First-principles data

| Compound | Symmetry | System | Theory | Remark | Result |
|---|---|---|---|---|---|
| Ni₅Cu₄Sn₂Sb | P3m1 | - | DFT (LDA) | - | density of states within about 0.4 eV of the Fermi energy 0.563 states/eV per atom |
| CeY₃Rh₄P₄ | C2 | - | DFT (r2SCAN) | doubtful: the average over energy may be far from the value at the Fermi level itself, and can even change the other way | density of states within about 0.4 eV of the Fermi energy 0.849 states/eV per atom |
| Ta₂Re₂STe₇ | P3m1 | - | DFT (r2SCAN) | - | density of states within about 0.4 eV of the Fermi energy 0.485 states/eV per atom; spin polarization near the Fermi level 13.69 %; highest spin magnetic moment among all atomic sites 0.806 Bohr magnetons |
| KHf3O2 | Immm | - | hybrid DFT (HSE06) | - | density of states within about 0.4 eV of the Fermi energy 0.392 states/eV per atom |
| Ti₆NbAl₅ | P2/m | at a pressure of 8 GPa | DFT (r2SCAN) | - | density of states within about 0.4 eV of the Fermi energy 0.722 states/eV per atom |
| AuCu3-type YTl₃ | - | - | DFT-PBEsol | - | density of states within about 0.4 eV of the Fermi energy 0.514 states/eV per atom; frequency of the highest optical mode at Γ in the computed cell 137.2 cm⁻¹ |
| HfZr₃Pb₂As₂ | P6̄m2 | - | DFT (LDA) | - | density of states within about 0.4 eV of the Fermi energy 0.687 states/eV per atom |
| HfCoGe | Pnma | +1% uniaxial deformation along [010] | DFT-PBEsol | - | density of states within about 0.4 eV of the Fermi energy 0.709 states/eV per atom; elastic strain energy 0.855 meV/atom; axial stress under uniaxial loading (tensile positive) 1.812 GPa |
| WSn2PtS8 | P2/m | - | hybrid DFT (HSE06) | - | density of states within about 0.4 eV of the Fermi energy 0.158 states/eV per atom |
| SnSeTe | P3̄m1 | - | rev-vdW-DF2 | - | density of states within about 0.4 eV of the Fermi energy 0.509 states/eV per atom |
| RhIn₃ | P4₂/mnm | at a pressure of 2 GPa | DFT (LDA) | - | density of states within about 0.4 eV of the Fermi energy 0.332 states/eV per atom |
| FeCoPd₄Pt₁₀ | C2/m | - | HSE12s | - | density of states within about 0.4 eV of the Fermi energy 0.509 states/eV per atom; spin polarization near the Fermi level -20.83 %; highest spin magnetic moment among all atomic sites 3.919 Bohr magnetons |
| Ag₂CuAsSe₄ | Fmm2 | - | DFT (r2SCAN) | - | density of states within about 0.4 eV of the Fermi energy 0.385 states/eV per atom |
| Mn₂IrRh₂PtAl₂ | P4̄m2 | ordered P4̄m2 structure with 33% unlike-atom pairs | DFT-PBEsol | - | density of states within about 0.4 eV of the Fermi energy 0.382 states/eV per atom; spin polarization near the Fermi level 42.60 %; highest spin magnetic moment among all atomic sites 3.607 Bohr magnetons; ΔE relative to the P4̄m2 ordered structure (100% unlike pairs) 14.31 meV/atom |
| Cd2SnGeAs4 | Fmm2 | - | DFT-PBEsol | - | density of states within about 0.4 eV of the Fermi energy 0.169 states/eV per atom |
| MnIr₄Ge₆ | I4̄2m | - | GAM | not the ground state | density of states within about 0.4 eV of the Fermi energy 0.232 states/eV per atom; spin polarization near the Fermi level -16.68 %; highest spin magnetic moment among all atomic sites 4.379 Bohr magnetons |
| Pd5AuCu8 | Amm2 | at 2.5 GPa | DFT (r2SCAN) | - | density of states within about 0.4 eV of the Fermi energy 0.373 states/eV per atom |
| Sn2WMoSe8 | P3m1 | +6.75% shear strain between [0001] and [1-100] | BEEF-vdW | - | density of states within about 0.4 eV of the Fermi energy 0.275 states/eV per atom |
| In5GaTe8 | I-4 | -1.5% uniaxial strain along [001] | DFT (r2SCAN) | - | density of states within about 0.4 eV of the Fermi energy 0.286 states/eV per atom; elastic strain energy 0.707 meV/atom; axial stress under uniaxial loading (tensile positive) -0.473 GPa |
| Zr₃IrCoNiAl₃ | P6̄ | - | DFT (LDA) | - | density of states within about 0.4 eV of the Fermi energy 0.553 states/eV per atom |
| La₄ZnAg₂Ga | R3̄m | ordered R3̄m structure with 50% unlike-atom pairs | DFT-PBEsol | - | density of states within about 0.4 eV of the Fermi energy 0.960 states/eV per atom; ΔE relative to the R3̄m ordered structure (100% unlike pairs) -13.86 meV/atom |
| YAl₅As₅Se | P1 | - | vdW-DF3-opt2 | - | density of states within about 0.4 eV of the Fermi energy 0.192 states/eV per atom |
| MgNi₂Si₂ | Cmcm | - | DFT (r2SCAN) | - | density of states within about 0.4 eV of the Fermi energy 0.325 states/eV per atom |
| EuCd | Pnma | - | HSE12s | doubtful: it relaxed to a cell whose proportions differ from the given one's by over 8% | density of states within about 0.4 eV of the Fermi energy 0.738 states/eV per atom; spin polarization near the Fermi level 11.29 %; highest spin magnetic moment among all atomic sites 7.120 Bohr magnetons |